transition-state theory on PBEsol with r2SCAN+rVV10's prefactor gives an isolated Pt adatom on Al(111) under 3% biaxial compressive strain (remark: not checked against measurements) a surface-diffusion hop rate per path, lowest-barrier direction, 25 °C of 6.8e+10 s⁻¹.
ωB97M-V//r2SCAN+rVV10 gives the ligand transfer F* + In(CH3)3 → CH3* + InF(CH3)2, which hands CH3 to a top Li atom (originally bonded to 5 F) on LiF(100) (1.18 nm² cell) (remark: not checked against measurements) a binding energy of the reactant on the surface before reaction (negative if bound) of -0.73 eV.
one-shot HSE06 on r2SCAN+rVV10 orbitals and geometries predicts that a free-standing (101) film of 6 cation layers cut from polar orthorhombic (Pca21) HfO2 (polar axis c, with 1 × (F⁻ added on the positive face and O replaced by F on the negative face) per 36 Å² cell) (remark: not checked against measurements; the bare film is only metastable) has a reaction energy per pair of surface charges added to the bare film, consuming HF and releasing H2O (negative = favorable) of -4.249 eV and a ΔIP vs. bare film (bulk VBM reference, mean of both surfaces) of 0.80 eV.
PBEsol gives Pt/Nb(110), single adatom at a close-packed step (remark: the same calculation in r2SCAN+rVV10 missed its lab check on barriers) an E_a for hopping on the upper terrace of 0.561 eV, a diffusion barrier for hopping along the lower step edge of 0.556 eV, an E_a for step descent by hopping (initial state at the upper step edge) of 1.098 eV, an Ehrlich–Schwoebel barrier for hopping (step-descent saddle energy minus terrace saddle energy) of 0.674 eV, a step-down diffusion barrier via atomic exchange, relative to the upper-edge site of 0.592 eV and a ΔE_ES for the exchange mechanism, E_TS(descent) − E_TS(terrace) of 0.168 eV.